DFT results

| formula | symmetry | case | method | remark | result |
|---|---|---|---|---|---|
| tetragonal intermetallic Ru₂Al₃ | I4/mmm | Au(Al), the lowest of the inequivalent sites | r²SCAN | - | q_Bader(Au) -1.65 e; local magnetic moment on Au 0 μB; V_rel 4.2 Å3; minimum Au-Al distance 2.56 Å; minimum Au-Ru distance 2.72 Å |
| amorphous In-Zn oxide (In:Zn = 2:1) | - | Zn atom (bonded to 4 O; to 5 O without the defect; 2.84 Å from the defect) at interstitial H (charge -1; as H on metal; nearest metals Zn at 1.7 Å, In at 1.9 Å, Zn at 2.8 Å, Zn at 3.0 Å and Zn at 3.4 Å) | r²SCAN | not checked against measurements; a learned potential made the glass; usually not the lowest form at this charge; includes a lasting rearrangement of the glass; without the cell's charged background, about 0.2 eV higher per unit of positive charge; with the core hole its sign may differ | Zn 1s XPS binding energy shift (initial-state approximation) referenced to the mean of all Zn sites in the defect-free film -0.06 eV; initial-state Zn 1s core-level shift (CLS) from the same atom's binding energy in the pristine structure 0.43 eV |
| a-In–Ga–Zn–O with cation ratio In:Ga:Zn = 3:2:1 | - | O atom (bonded to 1 In and 2 Ga at 1.81 to 2.08 Å), defect-free, quenched sample 5 | r²SCAN | such values missed their lab check; a learned potential made the glass | oxygen-17 quadrupolar coupling C_Q 5.51 MHz; asymmetry ηQ of the quadrupole coupling tensor 0.24 |
| gas-phase reaction MoH2Cp2 + SiH(OSiH3)3 → MoH(Si(OSiH3)3)Cp2 + H2 | - | second reactant: a molecular model of a hydride; surface modeled: silica | transition-state theory with Eckart tunneling on ωB97M-V//ωB97X-D3(BJ) | not checked against measurements | log₁₀ of the second-order rate constant (cm³ molecule⁻¹ s⁻¹) in the infinite-pressure limit at 100 °C -39.8; log₁₀ of the second-order rate constant (cm³ molecule⁻¹ s⁻¹) in the infinite-pressure limit at 200 °C -34.5; log₁₀ of the second-order rate constant (cm³ molecule⁻¹ s⁻¹) in the infinite-pressure limit at 300 °C -31.0; log₁₀ of the second-order rate constant (cm³ molecule⁻¹ s⁻¹) in the infinite-pressure limit at 400 °C -28.5 |
| hexagonal intermetallic CoSn | P6/mmm | glide by [0001] on the (11-20) slip plane, between atomic planes 1.31 Å apart | PBEsol on r2SCAN geometries | not checked against measurements | unstable stacking energy, atoms relaxed only perpendicular to the fault plane 2350 mJ/m² |
| wurtzite AlN | P63mc | Mn on Al's site, charge 0, spin 2, about C3v symmetry, nucleus: Al with 4 N at 1.88 to 1.91 Å, 3.09 Å from the atom with the most spin, mean of 3 alike | r2SCAN on HSE06 geometries | - | ²⁷Al quadrupolar coupling constant -2.51 MHz; integrated spin magnetization in the atom's Voronoi volume 0.009 electrons |
| clean Mo(110) | - | band of the antisymmetric deformation of CH3 bonded to N (the higher in wavenumber of 2 such; 2 modes per cell) at the reacting site before the step NMe2* + H* → HNMe2 (earlier: HNMe2 dissociates at a bond to H), 1.1 nm² cell | rev-vdW-DF2 | not checked against measurements | integrated IR absorption intensity per cell, polarised along the surface normal 6.7 km/mol |
| Ta dissolved interstitially in amorphous silicon nitride SiN:H with 20% H | - | charge +3, Fermi level at mid-gap, mean over cells' lowest sites | r2SCAN+rVV10 on r2SCAN geometries | not checked against measurements; the glass is a bond-switching model; the glass settled further in some cells | incorporation energy with respect to bulk Ta 4.75 eV; solution energy referenced to the isolated Ta atom -3.55 eV |
| reaction Rh(C2H4)2(acac)* + O* → Rh(C2H4)2* + CH3C(O)2CHC(CH3)O* on Rh(100) | - | acac: acetylacetonate | harmonic transition-state theory on r2SCAN+rVV10//rev-vdW-DF2 | the same calculation in rev-vdW-DF2 missed its lab check on barriers; only an estimate, as no saddle converged | log10 of the site-normalized forward rate constant in s⁻¹ at unit coverages, 200 °C -8.1; log10 of the site-normalized forward rate constant in s⁻¹ at unit coverages, 300 °C -4.4; log10 of the site-normalized forward rate constant in s⁻¹ at unit coverages, 400 °C -1.8; base-10 logarithm of the per-site reverse rate constant in s⁻¹ at 300 °C and unit coverages -6.2 |
| non-defective Hf–O linkage near the a-HfO₂/a-SiO₂ heterointerface (model 2) | - | 0.9 Å into the amorphous HfO2 from interface 1, total charge 0, reaction: among the atoms of Hf-O + H2, a step that breaks Hf-O and H-H and forms Hf-O, Hf-H, Hf-O and O-H | HISS | one path at one site in one model; may include a change elsewhere in the stack; the end differs between HSE06 and r2SCAN; not checked against measurements | ΔE_rxn 0.02 eV |
| otherwise H-passivated Si(001)-2×1 surface | - | reaction Si3H8(g) → Si3H7* + H* (dissociative adsorption) at neighbouring atoms of two dimers in one row (bare Si and bare Si), 2.36 nm² cell | transition-state theory on RPBE//r2SCAN+rVV10 | r2SCAN+rVV10 missed its lab check on barriers | common logarithm of the barrier-crossing frequency per free site, in s⁻¹, from the gas at 1 Torr and 400 °C -1.6; common logarithm of the barrier-crossing frequency per free site, in s⁻¹, from the gas at 1 Torr and 600 °C -1.1; common logarithm of the barrier-crossing frequency per free site, in s⁻¹, from the gas at 1 Torr and 800 °C -0.8; common logarithm of the barrier-crossing frequency per free site, in s⁻¹, from the gas at 1 Torr and 1000 °C -0.6 |
| reactant complex of the gas-phase reaction Mo(cyclo[CH2CHCHCHCHCHCH])(CO)2 + Si(OH)(OSiH3)3 → MoH(OSi(OSiH3)3)(cyclo[CH2CHCHCHCHCHCH])(CO)2 | - | singlet; second reactant: a molecular model of a lone silanol; surface modeled: silica | ωB97M-V//ωB97X-D3(BJ) | not checked against measurements | enthalpy change from the free reactants at 298 K -131.7 kJ/mol |